## elementary step MoF2* + * → MoF* + F* on Mo(321)
r²SCAN+rVV10//rev-vdW-DF2 results
remark: this method puts whole depositions too far uphill
reaction energy (each species adsorbed separately): -0.66 eV